Simulation summary

HfPtSi [F-43m] (at 5 GPa) was studied in r²SCAN, where its wavenumber of the lowest-lying optical phonon at the Brillouin zone centre (negative if imaginary) equals 192.9 cm-1, its lattice thermal conductivity at 300 K, averaged over x, y and z equals 28.02 W m⁻¹ K⁻¹ and its mean κ_lat of the monoisotopic crystal at T = 300 K equals 29.16 W m⁻¹ K⁻¹.